Calculated properties

We ran HSE06 on Mg5Zn (P-62m) and found that its electronic density of states near the Fermi level (within about 0.2 eV) is 0.269 states/eV per atom.